Simulation summary

[r²SCAN+U+V (U and V by linear response)] triplite-type Co2(PO4)F (C2/c), element: Co: largest magnetic moment on any atom calculated with r2SCAN+U+V = 2.67 μB